formula	space group	method	remark	formation energy from the elements [eV per atom]	measured
tetragonal NiMnTiHf	P4mm	HSE06	-	0.02	-
hexagonal RbBrCl2	P63/mmc	LDA	-	-1.27	RbBrCl2 (phase not stated): formation enthalpy = -116.2 kcal/mol (298 K)
orthorhombic SnPb4S3Se2	Imm2	LAK	doubtful: it includes the strain energy of another functional's geometry	-0.62	-
orthorhombic VTaHf	Imma	PBEsol	-	0.06	-
PtLiAgSb	F-43m	vdW-DF3-opt2	-	-0.34	-
trigonal AlGaInAs3	P3m1	PET-MAD-S 1.6+D3(BJ) (machine-learned potential)	-	-0.45	-
tetragonal Ag2ScSr	P4/mmm	PBEsol	-	-0.24	-
CN2OS2	P212121	HSE06+D3(BJ)	-	0.19	-
MgPb2Sn2Se5	Imm2	MACE-MPA-0 (machine-learned potential)	-	-0.62	-
monoclinic Ca6Si2SO	C2/m	r²SCAN	-	-1.36	-
Ca6Mg3AgAu2	Cmmm	MS0	-	-0.35	-
tetragonal HgNaCsSe2	I-4m2	PET-OMat-S (machine-learned potential)	-	-0.83	-
AuNi2Zn	I-4m2	LAK	-	0.00	-
orthorhombic BiAl5As2Se3	Pmm2	PBEsol+D3(BJ)	-	-0.39	-
ZrRuNiGa	F-43m	HSE06	-	-0.61	-
trigonal SnGe3Si8	P3m1	rSCAN	doubtful: it includes the strain energy of another functional's geometry	0.07	-